Formula, Space group, System, Theory, Theoretical energy gap [eV], lab value
Zr2SiC, P63/mmc, -, HSE06, 0.00, -
tetragonal Ni4Sr2Si3, "I-4m2, tetragonal", in the Sr2Pt4Si3 lattice, LDA, 0.00, -
rutile-type ZrO2, P42/mnm, -, mBJ, 4.56, ZrO2 (phase not stated): band gap = 5.8 eV (gate oxide)
3R-copper indium oxide, -, "+2.25% shear, axes [0001] and [11-20]", HSE06, 1.70, -